Calculations on UO2Cl [Cmcm] with r2SCAN+rVV10 yield a bulk modulus of 53 GPa.
Calculations on U2Cr [P6/mmm] with r²SCAN yield a D_calc of 17.28 g/cc, a formation energy with respect to competing phases of 100 meV/atom, a crystal binding energy relative to isolated atoms of 4.71 eV per atom and a N(E_F) of 1.00 per eV per atom.